{"formula": "KCuPuSeS2", "sg": "P21/m", "xc": "r2SCAN+rVV10", "average Bader volume per K atom [Å³]": 20.8, "average Bader volume per Cu atom [Å³]": 13.6, "average Bader volume per Pu atom [Å³]": 19.0, "average Bader volume per Se atom [Å³]": 33.2, "average Bader volume per S atom [Å³]": 30.7}